Simulation summary

tetragonal SrPdSn3 (No. 107) | r2SCAN meta-GGA | superconducting pairing gap 0.052 meV | London penetration length 51 nm | superconducting coherence length 2200 nm | Sommerfeld constant γ including the electron-phonon factor (1 + λ) 5.9 mJ/(K² mol of formula units) | DOS at EF summed over both spin channels 0.34 per eV per atom | free-carrier plasma frequency 4.6 eV